Simulation summary

Task: estimate the HSE06 result for orthorhombic K2Li4BiSb (potassium lithium bismuth antimonide) in Pmm2 (-1.5% [001] uniaxial strain).
Answer: volume 28.1 Å³ per atom

Q: What does RPA@r²SCAN give for cubic intermetallic ZrCu2Ga in Fm-3m?
A: The formation energy is -0.34 eV atom⁻¹.

Q: What does PBEsol give for trigonal CsIrS2 (cesium iridium sulfide) in P-3m1?
A: The volume is 22.1 Å³ per atom.

Q: What does HSE06 give for monoclinic intermetallic Sr4ZnCdBi4 in Cm?
A: The mean nearest-neighbour (NN) distance of cadmium for a coordination number of 4 is 3.006 Å and the mean nearest-neighbour (NN) distance of zinc for a coordination number of 4 is 2.920 Å.

Q: What does PBEsol give for orthorhombic In5As2Sb3 in Imm2?
A: The lowest optical phonon frequency at Γ (imaginary shown as negative) is 35.04 1/cm, the orientation-averaged phonon thermal conductivity at room temperature is 8.908 W m-1 K-1 and the directionally averaged lattice thermal conductivity at room temperature without isotope scattering is 8.926 W m-1 K-1.

Task: estimate the PBEsol result for rhombohedral InAl3O6 (indium aluminum oxide) in R-3.
Answer: lowest optical phonon frequency at Γ (imaginary shown as negative) 127.2 1/cm, mean electronic dielectric constant ε∞ 3.526, orientation-averaged phonon thermal conductivity at room temperature 10.93 W m-1 K-1, phonon thermal conductivity κph in the plane normal to c at room temperature 12.33 W m-1 K-1, directionally averaged lattice thermal conductivity at room temperature without isotope scattering 10.94 W m-1 K-1 and static refractive index n(0) averaged over directions 1.878

Q: What does LDA (VWN) give for tetragonal Mg2SnSiN4 in I-42m (at 8 GPa)?
A: The calculated lowest direct band-gap energy E_dir is 2.163 eV.

Task: estimate the r2SCAN result for BaLuO6Br in P312 (on the lattice of BaLuO6I).
Answer: mean nearest-neighbour distance 1.966 Å and avg. NN distance at the Br site (6 neighbors) 1.814 Å

Q: What does HSE06 give for VCoSi in F-43m (+1.6% biaxial strain in the (001) plane)?
A: The calculated lowest direct band-gap energy E_dir is 1.726 eV.

Task: estimate the HISS result for tetragonal intermetallic MoNi in P4/mmm (remark: without LO-TO splitting).
Answer: highest phonon wavenumber at q = 0 (without LO–TO splitting) 244 1/cm

Q: What does PET-OMat-S (machine-learned potential) give for rhombohedral Al5N2P2Sb in R3m?
A: The lowest optical phonon frequency at Γ (imaginary shown as negative) is 53.80 1/cm.

Q: What does HSE06 give for tetragonal Sr2PdZnN (strontium palladium zinc nitride) in P4/mmm?
A: The formation energy is -0.42 eV atom⁻¹.

Q: What does GFN1-xTB (tight binding) give for rhombohedral Bi3AlSe6 (bismuth aluminum selenide) in R3m?
A: The lowest optical phonon frequency at Γ (imaginary shown as negative) is 11.00 1/cm.

Task: estimate the HSE06 result for rhombohedral Pb2Se3S in R-3m (remark: doubtful).
Answer: calculated Eg 0.25 eV

Q: What does PET-OMat-S (machine-learned potential) give for tetragonal Mg2CdHgSe4 (magnesium cadmium mercury selenide) in I-42m?
A: The GH is 15.34 GPa, the polycrystalline Young's modulus (Hill) is 41.21 GPa, the elastic constant C11 is 57.21 GPa, the elastic constant C12 is 37.90 GPa, the elastic constant C13 is 37.89 GPa and the elastic constant C33 is 53.37 GPa.

Task: estimate the PBEsol result for TaMo in Fd-3m.
Answer: volume 16.3 Å³ per atom